Ga3Se2S in Cm, sheet, 2 layers; PBEsol+D3(BJ) (remark: doubtful); valence band maximum below the vacuum level: 5.77 eV
Li2TaNbO6 in R-3, (11-20)-oriented surface, film 7.8 angstroms in thickness; PBE; valence band maximum below the vacuum level: 6.91 eV
ferroelectric orthorhombic HfO2, (100)-oriented surface, film 7.9 angstroms in thickness; PBE; valence band maximum below the vacuum level: 7.04 eV
Ga3Al2P5 in R3m, (11-20) surface, 7.8 Å film; PBE; valence band maximum below the vacuum level: 5.55 eV